First-principles data

formula; space group; theory; result
Sr2Ni2AsP; P-6m2; r2SCAN; magnetization M 0.03 μ_B/atom
NiNbTaP; No. 11; r2SCAN; "shear modulus G 124 GPa; Young's modulus of elasticity 316 GPa; lateral contraction ratio ν 0.28; crystal density 10.5 g/cc; bulk modulus 236 GPa; universal anisotropic index 0.23"
BiBa₇S₅; No. 63; r2SCAN+rVV10; "mean Bader basin volume V_Bader of Ba 30.4 Å3; mean Bader basin volume V_Bader of Bi 61.4 Å3; mean Bader basin volume V_Bader of S 37.7 Å3"
Sn₂GaY₂; No. 12; r2SCAN; "abs. cross section per particle volume (small sphere in water, 400–700 nm) 12 μm²/μm³; abs. cross section per particle volume (small sphere in water, 700–1350 nm) 5.1 μm²/μm³"
MgTl₂Cs₂Br₆; No. 12; r2SCAN with spin–orbit coupling; "valence-band spin splitting 0.00 meV; valence-band linear Rashba/Dresselhaus spin-splitting coefficient 0.00 eV Å; conduction-band spin splitting 0.00 meV; spin-splitting parameter α of the conduction band 0.00 eV Å"
Mn₅YGe₃; No. 63; r2SCAN; "nearest-neighbour bond length d(Mn–Ge) 2.48 angstrom; shortest Mn–Mn bond length 2.58 angstrom; nearest-neighbour bond length d(Y–Ge) 3.06 angstrom"
PtZrGe; No. 216; r2SCAN; "single-crystal elastic constant C11 224 GPa; single-crystal elastic constant C12 124 GPa; single-crystal elastic constant C44 80.3 GPa"
Ir₆TaZr; No. 123; r2SCAN; "plasma energy 5.14 eV; RMS Fermi velocity 5.81 ×10⁵ m/s; bulk resistivity × electron mean free path 11.7 ×10⁻¹⁶ Ω m²; lowest Drude plasma frequency 5.01 eV; largest principal plasma frequency 5.20 eV; ρλ product along the best axis 11.6 ×10⁻¹⁶ Ω m²"